Task: estimate the LDA result for Zn<sub>5</sub>MgSSe<sub>5</sub> (Cm).
Answer: mean electron mass 0.09 electron masses

Task: estimate the PBEsol+U result for V<sub>2</sub>YDyO<sub>8</sub> (I-4m2).
Answer: mean electron mass 1.14 electron masses

Task: estimate the r²SCAN+D3(BJ)-ATM result for BiSnTe<sub>3</sub> (R-3).
Answer: mean electron mass 0.10 electron masses

Task: estimate the PBEsol result for Ba<sub>4</sub>H<sub>4</sub>AtCl<sub>3</sub> (I4mm).
Answer: mean electron mass 0.54 electron masses

Q: What does optB88-vdW give for PbCd<sub>3</sub>S<sub>3</sub>Te (P3m1)?
A: The mean electron mass is 0.19 electron masses.

Task: estimate the N12 result for Be<sub>2</sub>Si<sub>2</sub>P<sub>3</sub>Bi (C2).
Answer: mean electron mass 0.22 electron masses

Task: estimate the HSE06 result for ordered Cd<sub>0.25</sub>Hg<sub>0.25</sub>Zn<sub>0.5</sub>S (P-42m).
Answer: mean electron mass 0.16 electron masses

Q: What does r²SCAN give for ScLuLa<sub>2</sub>O<sub>6</sub> (P-6m2)?
A: The mean electron mass is 0.55 electron masses.